gaseous ZrCp, name: (cyclopentadienyl)zirconium | binary-encounter-Bethe (BEB) theory on Hartree-Fock orbitals with an ωB97M-V threshold (remark: not checked against measurements; Hartree-Fock's electronic state may differ from DFT's; a ground state's spin is unsure) | total electron-impact ionization cross section at the peak 17.6 Å² | electron energy at the ionization cross section maximum 62 eV
gaseous GeF4(PMe3), name: tetrafluoro(trimethylphosphine)germanium | binary-encounter-Bethe (BEB) theory on Hartree-Fock orbitals with an ωB97M-V threshold (remark: not checked against measurements) | total electron-impact ionization cross section at the peak 16.5 Å² | electron energy at the ionization cross section maximum 94 eV
gaseous PtO3, name: platinum trioxide | binary-encounter-Bethe (BEB) theory on Hartree-Fock orbitals with an ωB97M-V threshold (remark: not checked against measurements; its ionization threshold is unsure; Hartree-Fock's electronic state may differ from DFT's) | total electron-impact ionization cross section at the peak 7.88 Å² | electron energy at the ionization cross section maximum 102 eV
gaseous Ru(dmbd), name: (2,3-dimethylbutadiene)ruthenium | binary-encounter-Bethe (BEB) theory on Hartree-Fock orbitals with an ωB97M-V threshold (remark: not checked against measurements; Hartree-Fock's electronic state may differ from DFT's) | total electron-impact ionization cross section at the peak 24.2 Å² | electron energy at the ionization cross section maximum 69 eV
gaseous SiBr(NMe2), name: bromo(dimethylamido)silicon | binary-encounter-Bethe (BEB) theory on Hartree-Fock orbitals with an ωB97M-V threshold (remark: not checked against measurements) | total electron-impact ionization cross section at the peak 14.7 Å² | electron energy at the ionization cross section maximum 67 eV
gaseous AgCp, name: (cyclopentadienyl)silver | binary-encounter-Bethe (BEB) theory on Hartree-Fock orbitals with an ωB97M-V threshold (remark: not checked against measurements; Hartree-Fock's electronic state may differ from DFT's) | total electron-impact ionization cross section at the peak 17.1 Å² | electron energy at the ionization cross section maximum 72 eV
gaseous Co(CO)2(NO)(CNMe), name: dicarbonyl(methyl isocyanide)(nitrosyl)cobalt | binary-encounter-Bethe (BEB) theory on Hartree-Fock orbitals with an ωB97M-V threshold (remark: not checked against measurements; its ionization threshold is unsure; Hartree-Fock's electronic state may differ from DFT's; spin-contaminated) | total electron-impact ionization cross section at the peak 15.7 Å² | electron energy at the ionization cross section maximum 100 eV
gaseous MgFCl, name: chlorofluoromagnesium | binary-encounter-Bethe (BEB) theory on Hartree-Fock orbitals with an ωB97M-V threshold (remark: not checked against measurements) | total electron-impact ionization cross section at the peak 6.44 Å² | electron energy at the ionization cross section maximum 74 eV
gaseous SnOF, name: fluorooxotin | binary-encounter-Bethe (BEB) theory on Hartree-Fock orbitals with an ωB97M-V threshold | total electron-impact ionization cross section at the peak 5.54 Å²
gaseous Rh(OH)2, name: dihydroxorhodium | binary-encounter-Bethe (BEB) theory on Hartree-Fock orbitals with an ωB97M-V threshold (remark: not checked against measurements; Hartree-Fock's electronic state may differ from DFT's) | total electron-impact ionization cross section at the peak 8.38 Å² | electron energy at the ionization cross section maximum 92 eV
gaseous TaCl3(OtBu), name: (tert-butoxo)trichlorotantalum | binary-encounter-Bethe (BEB) theory on Hartree-Fock orbitals with an ωB97M-V threshold (remark: not checked against measurements; Hartree-Fock's electronic state may differ from DFT's) | total electron-impact ionization cross section at the peak 24.1 Å² | electron energy at the ionization cross section maximum 76 eV
gaseous MoCpH(CO), name: carbonyl(cyclopentadienyl)hydridomolybdenum | binary-encounter-Bethe (BEB) theory on Hartree-Fock orbitals with an ωB97M-V threshold (remark: not checked against measurements; Hartree-Fock's electronic state may differ from DFT's) | total electron-impact ionization cross section at the peak 19.9 Å² | electron energy at the ionization cross section maximum 74 eV
gaseous Zn(SiCl3)Cl, name: chloro(trichlorosilyl)zinc | binary-encounter-Bethe (BEB) theory on Hartree-Fock orbitals with an ωB97M-V threshold (remark: not checked against measurements) | total electron-impact ionization cross section at the peak 16.9 Å² | electron energy at the ionization cross section maximum 72 eV
gaseous AlFBr2, name: dibromofluoroaluminium | binary-encounter-Bethe (BEB) theory on Hartree-Fock orbitals with an ωB97M-V threshold (remark: not checked against measurements) | total electron-impact ionization cross section at the peak 10.6 Å² | electron energy at the ionization cross section maximum 68 eV
gaseous Y(SMe)3, name: tris(methanethiolato)yttrium | binary-encounter-Bethe (BEB) theory on Hartree-Fock orbitals with an ωB97M-V threshold (remark: not checked against measurements; Hartree-Fock's electronic state may differ from DFT's) | total electron-impact ionization cross section at the peak 24.2 Å² | electron energy at the ionization cross section maximum 65 eV
gaseous C6F6, name: hexafluorobenzene | binary-encounter-Bethe (BEB) theory on Hartree-Fock orbitals with an ωB97M-V threshold | total electron-impact ionization cross section at the peak 13.7 Å²
gaseous H2Se, name: hydrogen selenide | binary-encounter-Bethe (BEB) theory on Hartree-Fock orbitals with an ωB97M-V threshold (remark: not checked against measurements) | total electron-impact ionization cross section at the peak 5.14 Å² | electron energy at the ionization cross section maximum 58 eV
gaseous Mo(dmae), name: (2-dimethylaminoethoxo)molybdenum | binary-encounter-Bethe (BEB) theory on Hartree-Fock orbitals with an ωB97M-V threshold (remark: not checked against measurements; Hartree-Fock's electronic state may differ from DFT's) | total electron-impact ionization cross section at the peak 19.2 Å² | electron energy at the ionization cross section maximum 75 eV
gaseous CH2FCH2, name: 2-fluoroethyl radical | binary-encounter-Bethe (BEB) theory on Hartree-Fock orbitals with an ωB97M-V threshold | total electron-impact ionization cross section at the peak 5.84 Å²
gaseous ZnEt(OEt), name: ethoxo(ethyl)zinc | binary-encounter-Bethe (BEB) theory on Hartree-Fock orbitals with an ωB97M-V threshold (remark: not checked against measurements) | total electron-impact ionization cross section at the peak 15.1 Å² | electron energy at the ionization cross section maximum 81 eV
gaseous SiH2=NH, name: silanimine | binary-encounter-Bethe (BEB) theory on Hartree-Fock orbitals with an ωB97M-V threshold | total electron-impact ionization cross section at the peak 6.28 Å²
gaseous SiCl2(SMe), name: dichloro(methanethiolato)silicon | binary-encounter-Bethe (BEB) theory on Hartree-Fock orbitals with an ωB97M-V threshold (remark: not checked against measurements) | total electron-impact ionization cross section at the peak 15.3 Å² | electron energy at the ionization cross section maximum 68 eV
gaseous Co(SiCl3), name: (trichlorosilyl)cobalt | binary-encounter-Bethe (BEB) theory on Hartree-Fock orbitals with an ωB97M-V threshold (remark: not checked against measurements; Hartree-Fock's electronic state may differ from DFT's) | total electron-impact ionization cross section at the peak 15.7 Å² | electron energy at the ionization cross section maximum 72 eV
gaseous As(OMe), name: methoxoarsenic | binary-encounter-Bethe (BEB) theory on Hartree-Fock orbitals with an ωB97M-V threshold (remark: not checked against measurements) | total electron-impact ionization cross section at the peak 7.99 Å² | electron energy at the ionization cross section maximum 72 eV